crystal, symmetry, functional, elongation of the equilibrium shape, flatness of the equilibrium shape, share of the equilibrium shape on its main form of face [%], mean surface energy of the equilibrium shape [J/m²], formation energy of a 5 nm particle [eV per atom], sphericity of the equilibrium shape
NiSb2O6, No. 136, r2SCAN, 1.26, 1, 30, 1.55, -1.383, 0.95